Calculated properties

trigonal ordered CuIn<sub>0.5</sub>Ga<sub>0.5</sub>O<sub>2</sub> (space group P-3m1, #164), Mg replacing Ga, 1 out of 4; DFT (LDA) (remark: doubtful: it includes the strain energy of another functional's geometry); substitutional energy -1.15 eV
orthorhombic Si<sub>6</sub>C<sub>5</sub>Sn (space group Pmm2, #25); DFT-r2SCAN; b-axis length 10.38 Å; c lattice constant 4.549 Å; crystallographic density D<sub>x</sub> 3.957 g/cm3; mean nearest-neighbour distance 1.960 Å; avg. distance from Sn to its 4 NNs 2.568 Å